Q: What does r2SCAN meta-GGA give for an O atom (neighbours Ga at 1.87 Å (which has 4 O), Zn at 1.96 Å (4 O), Zn at 2.04 Å (4 O), In at 2.17 Å (5 O)) in amorphous In-Ga-Zn-O (In:Ga:Zn = 3:1:2) (pristine structure from quench run 1) (remark: not checked against measurements; a learned potential made the glass)?
A: The O 1s BE shift (initial state only) vs. mean O BE of the defect-free film is 0.48 eV.

Q: What does LAK on r²SCAN geometries give for zinc-blende SiC (3C, F-43m) with 6.25% N substitution on the C sublattice (3.0×10²¹ dopants/cm³) (neutral dopants on a regular lattice, r2SCAN cell of the dopant-free crystal, SOC off) (remark: the same calculation in HSE06 missed its lab check)?
A: The optical effective mass of electrons m*_opt is 0.413 m_0 and the Drude plasma frequency is 3.18 eV.

Task: estimate the RPBE//rev-vdW-DF2 result for Ti(CH2)(CH3)Cp2 adsorbed on N/Ti-terminated TiN(100) (remark: the same calculation in rev-vdW-DF2 missed its lab check).
Answer: formation energy, ΔE_form, using solid Ti, CH₄ gas and H₂ gas as references 14.46 eV

Task: estimate the r²SCAN+rVV10//rev-vdW-DF2 result for the reaction CHCHO* → C2H2* + O* on Ni(111) (remark: the same calculation in rev-vdW-DF2 missed its lab check).
Answer: reaction barrier measured from the adsorbed reactant 0.97 eV

Task: estimate the HSE06 hybrid DFT result for a vacancy of N beside a vacancy of N in free-standing monolayer h-BN (remark: such sites, shapes and spins missed their lab check).
Answer: N_↑ − N_↓ (q = +2) 0.0 μ_B, N_↑ − N_↓ (q = +1) 1 μ_B, N_↑ − N_↓ (q = 0) 0.0 μ_B and N_↑ − N_↓ (q = -1) 1 μ_B

Task: estimate the HSE06 hybrid DFT result for an oxygen–zinc divacancy (V_O–V_Zn) in wurtzite ZnO (ground-state configuration in each charge state) (remark: not checked against measurements).
Answer: (0/+1) thermodynamic transition level above the valence band edge 0.49 eV, pressure dependence of the (+1/0) level above EV, d(ET − EV)/dP -17 meV/GPa and shift per unit pressure of the (+1/0) trap depth measured from the conduction band edge, EC − ET 33 meV/GPa

Task: estimate the ωB97M(2)//PBE0-D3(BJ) result for the gas-phase reaction Ru(EtCp)(dmpd) + HF → Ru(dmpd)F + EtCpH (dmpd: 2,4-dimethylpentadienyl) (remark: not checked against measurements).
Answer: heat of reaction at 298 K (ΔH, negative if exothermic) 240.6 kJ mol⁻¹

Task: estimate the optB88-vdW//rev-vdW-DF2 result for cyclo-C(CC)CCC(CH₂)CHCH_ads at the Ru(10-15) surface (remark: the same calculation in rev-vdW-DF2 missed its lab check).
Answer: formation energy w.r.t. CH₄(g) + H₂(g) 8.34 eV

Q: What does PBE0-D3(BJ) give for the gas-phase reaction Ag(hfac) + H2O → Ag(OH) + Hhfac (hfac: hexafluoroacetylacetonato) (remark: not checked against measurements)?
A: The heat of reaction at 298 K (ΔH, negative if exothermic) is 120.1 kJ mol⁻¹ and the ΔS_rxn at 298 K and 1 bar is 23 J/(mol K).

Q: What does r²SCAN ΔSCF give for a random atom in amorphous In-Ga-Zn oxide (In:Ga:Zn = 5:1:3) (defect-free) (remark: not checked against measurements; a learned potential made the glass)?
A: The mean Ga 2p binding energy of 8 sites minus that of all Ga atoms in the defect-free film is -0.04 eV, the lowest Ga 2p core-level shift among 8 sites, relative to the mean Ga 2p binding energy of the defect-free film is -0.52 eV, the Ga 2p core-level binding energy shift relative to the Ga average in the defect-free film (maximum over 8 sites) is 0.34 eV, the 1-standard-deviation spread of the Ga 2p XPS chemical shift over 8 sites is 0.28 eV, the mean In 3d binding energy of 8 sites minus that of all In atoms in the defect-free film is -0.05 eV and the lowest In 3d core-level shift among 8 sites, relative to the mean In 3d binding energy of the defect-free film is -0.22 eV.

Task: estimate the ωB97M-V//ωB97X-D3(BJ) result for the gas-phase dissociation WO2(OH)(OtBu)⁺ → WO(OH)(OtBu)⁺ + O (remark: not checked against measurements).
Answer: E_diss at 0 K 4.25 eV

Q: What does RPBE//rev-vdW-DF2 give for adsorbed MoO₂Br₂ + adsorbed Si → adsorbed MoO₂Br + adsorbed SiBr on Si-terminated Mo₃Si(110) (remark: the saddle has no imaginary mode on a rigid slab; the barrier may be too low, as DFT didn't follow the whole path)?
A: The activation energy Ea (reference: reactants adsorbed separately) is 0.76 eV.